First-principles data

PBEsol + Boltzmann transport with a constant mean free path run on hexagonal ZrRuP, r2SCAN lattice parameters and atomic positions (remark: the same calculation in r2SCAN missed its lab check; a component's sign depends on the scattering that is assumed; so anisotropic that a polycrystal's value can lie far from the mean) finished: ordinary R_H at 295 K (H ∥ a, low-field limit, negative if electron-like) = 0.649 ×10⁻¹⁰ m³/C, initial slope dρ_H/dB of the ordinary Hall resistivity at 295 K for B ∥ c (negative if electron-like) = 21.7 ×10⁻¹⁰ m³/C, direction-averaged ordinary low-field Hall coefficient R_H at 295 K (negative for electrons) = 7.68 ×10⁻¹⁰ m³/C
PBEsol + Boltzmann transport with a constant relaxation time run on Lu3BC3 (Cmcm), r2SCAN structure, axes a < b < c (remark: the same calculation in r2SCAN missed its lab check on Hall coefficients for a constant mean free path) finished: ordinary R_H at 295 K (H ∥ a, low-field limit, negative if electron-like) = -11.9 ×10⁻¹⁰ m³/C, ordinary R_H (B ∥ b, B → 0, 295 K) = -9.04 ×10⁻¹⁰ m³/C, initial slope dρ_H/dB of the ordinary Hall resistivity at 295 K for B ∥ c (negative if electron-like) = 18.3 ×10⁻¹⁰ m³/C, direction-averaged ordinary low-field Hall coefficient R_H at 295 K (negative for electrons) = -0.860 ×10⁻¹⁰ m³/C
LAK + Boltzmann transport with a constant mean free path run on Y2CH2 (P-3m1), r2SCAN structure (remark: the same calculation in r2SCAN missed its lab check; its Fermi surface is small, so slight doping could change this greatly; the mean Hall coefficient's sign depends on the scattering that is assumed) finished: ordinary R_H at 295 K (H ∥ a, low-field limit, negative if electron-like) = -110 ×10⁻¹⁰ m³/C, initial slope dρ_H/dB of the ordinary Hall resistivity at 295 K for B ∥ c (negative if electron-like) = -82.4 ×10⁻¹⁰ m³/C, direction-averaged ordinary low-field Hall coefficient R_H at 295 K (negative for electrons) = -101 ×10⁻¹⁰ m³/C
PBEsol + Boltzmann transport with a constant mean free path run on Ag2ScAl (Fm-3m, No. 225), r2SCAN lattice parameters and atomic positions (remark: the same calculation in r2SCAN missed its lab check) finished: ordinary Hall coefficient for ω_cτ ≪ 1 at 295 K (R_H < 0 for electrons) = 2.85 ×10⁻¹⁰ m³/C
HSE06 + Boltzmann transport with a constant relaxation time run on LiRuGa2 (Fm-3m, No. 225), r2SCAN lattice parameters and atomic positions (remark: the same calculation in r2SCAN missed its lab check on Hall coefficients for a constant mean free path; the mean Hall coefficient's sign depends on the scattering that is assumed) finished: ordinary Hall coefficient for ω_cτ ≪ 1 at 295 K (R_H < 0 for electrons) = 0.453 ×10⁻¹⁰ m³/C
r2SCAN + Boltzmann transport with a constant relaxation time run on Pd5GaAs (P4/mmm, No. 123), r2SCAN lattice parameters and atomic positions (remark: this method missed its lab check on Hall coefficients for a constant mean free path) finished: ordinary R_H at 295 K (H ∥ a, low-field limit, negative if electron-like) = 5.99 ×10⁻¹⁰ m³/C, initial slope dρ_H/dB of the ordinary Hall resistivity at 295 K for B ∥ c (negative if electron-like) = 1.50 ×10⁻¹⁰ m³/C, direction-averaged ordinary low-field Hall coefficient R_H at 295 K (negative for electrons) = 4.49 ×10⁻¹⁰ m³/C
HSE06 + Boltzmann transport with a constant relaxation time run on Pd13Tl9 (P-3m1, No. 164), r2SCAN lattice parameters and atomic positions (remark: the same calculation in r2SCAN missed its lab check on Hall coefficients for a constant mean free path; a component's sign depends on the scattering that is assumed) finished: ordinary R_H at 295 K (H ∥ a, low-field limit, negative if electron-like) = -6.05 ×10⁻¹⁰ m³/C, initial slope dρ_H/dB of the ordinary Hall resistivity at 295 K for B ∥ c (negative if electron-like) = -0.729 ×10⁻¹⁰ m³/C, direction-averaged ordinary low-field Hall coefficient R_H at 295 K (negative for electrons) = -4.27 ×10⁻¹⁰ m³/C
r2SCAN + Boltzmann transport with electron-phonon scattering run on B2 LuAu (remark: this method missed its lab check on Hall coefficients for a constant mean free path) finished: ordinary Hall coefficient for ω_cτ ≪ 1 at 295 K (R_H < 0 for electrons) = 0.876 ×10⁻¹⁰ m³/C, phonon-limited Hall mobility μ_H at 295 K = 5.0 cm²/Vs
HSE06 + Boltzmann transport with a constant mean free path run on ε-ZrH2 (I4/mmm, No. 139), r2SCAN lattice parameters and atomic positions (remark: the same calculation in r2SCAN missed its lab check) finished: ordinary R_H at 295 K (H ∥ a, low-field limit, negative if electron-like) = -1.47 ×10⁻¹⁰ m³/C, initial slope dρ_H/dB of the ordinary Hall resistivity at 295 K for B ∥ c (negative if electron-like) = -9.42 ×10⁻¹⁰ m³/C, direction-averaged ordinary low-field Hall coefficient R_H at 295 K (negative for electrons) = -4.12 ×10⁻¹⁰ m³/C
LAK + Boltzmann transport with a constant mean free path run on CuSe2 (Pnnm), r2SCAN structure, axes c < a < b (remark: the same calculation in r2SCAN missed its lab check) finished: ordinary R_H at 295 K (H ∥ a, low-field limit, negative if electron-like) = 1.18 ×10⁻¹⁰ m³/C, ordinary R_H (B ∥ b, B → 0, 295 K) = 1.85 ×10⁻¹⁰ m³/C, initial slope dρ_H/dB of the ordinary Hall resistivity at 295 K for B ∥ c (negative if electron-like) = 3.33 ×10⁻¹⁰ m³/C, direction-averaged ordinary low-field Hall coefficient R_H at 295 K (negative for electrons) = 2.12 ×10⁻¹⁰ m³/C
r2SCAN with spin–orbit coupling + Boltzmann transport with a constant relaxation time run on CsCl-type LuPd (Pm-3m, No. 221), r2SCAN lattice parameters and atomic positions (remark: the same calculation in r2SCAN missed its lab check on Hall coefficients for a constant mean free path) finished: ordinary Hall coefficient for ω_cτ ≪ 1 at 295 K (R_H < 0 for electrons) = -0.666 ×10⁻¹⁰ m³/C
r2SCAN + Boltzmann transport with a constant mean free path run on La3Ga4Cl (I4/mcm, No. 140), r2SCAN lattice parameters and atomic positions (remark: this method missed its lab check; the mean Hall coefficient's sign depends on the scattering that is assumed; the bands' parts of the mean Hall coefficient nearly cancel, so unequal scattering could change even its sign) finished: ordinary R_H at 295 K (H ∥ a, low-field limit, negative if electron-like) = -6.85 ×10⁻¹⁰ m³/C, initial slope dρ_H/dB of the ordinary Hall resistivity at 295 K for B ∥ c (negative if electron-like) = 6.71 ×10⁻¹⁰ m³/C, direction-averaged ordinary low-field Hall coefficient R_H at 295 K (negative for electrons) = -2.33 ×10⁻¹⁰ m³/C
r2SCAN with spin–orbit coupling + Boltzmann transport with a constant mean free path run on BaIrGe3 (I4mm), r2SCAN structure (remark: the same calculation in r2SCAN missed its lab check; the mean Hall coefficient's sign depends on the scattering that is assumed) finished: ordinary R_H at 295 K (H ∥ a, low-field limit, negative if electron-like) = -0.770 ×10⁻¹⁰ m³/C, initial slope dρ_H/dB of the ordinary Hall resistivity at 295 K for B ∥ c (negative if electron-like) = 2.45 ×10⁻¹⁰ m³/C, direction-averaged ordinary low-field Hall coefficient R_H at 295 K (negative for electrons) = 0.303 ×10⁻¹⁰ m³/C
LAK + Boltzmann transport with a constant mean free path run on cubic perovskite CaNiH3, r2SCAN lattice parameters and atomic positions (remark: the same calculation in r2SCAN missed its lab check) finished: ordinary Hall coefficient for ω_cτ ≪ 1 at 295 K (R_H < 0 for electrons) = 1.58 ×10⁻¹⁰ m³/C
PBEsol + Boltzmann transport with a constant relaxation time run on HgCd2 (I4/mmm, No. 139), r2SCAN lattice parameters and atomic positions (remark: the same calculation in r2SCAN missed its lab check on Hall coefficients for a constant mean free path; the mean Hall coefficient's sign depends on the scattering that is assumed) finished: ordinary R_H at 295 K (H ∥ a, low-field limit, negative if electron-like) = -0.295 ×10⁻¹⁰ m³/C, initial slope dρ_H/dB of the ordinary Hall resistivity at 295 K for B ∥ c (negative if electron-like) = -0.702 ×10⁻¹⁰ m³/C, direction-averaged ordinary low-field Hall coefficient R_H at 295 K (negative for electrons) = -0.431 ×10⁻¹⁰ m³/C
r2SCAN + Boltzmann transport with a constant mean free path run on NbNiB2 (Pnma, No. 62), r2SCAN-relaxed structure, b < a < c (remark: this method missed its lab check; the bands' parts of the mean Hall coefficient nearly cancel, so unequal scattering could change even its sign; so anisotropic that a polycrystal's value can lie far from the mean) finished: ordinary R_H at 295 K (H ∥ a, low-field limit, negative if electron-like) = -10.5 ×10⁻¹⁰ m³/C, ordinary R_H (B ∥ b, B → 0, 295 K) = 4.14 ×10⁻¹⁰ m³/C, initial slope dρ_H/dB of the ordinary Hall resistivity at 295 K for B ∥ c (negative if electron-like) = 0.780 ×10⁻¹⁰ m³/C, direction-averaged ordinary low-field Hall coefficient R_H at 295 K (negative for electrons) = -1.86 ×10⁻¹⁰ m³/C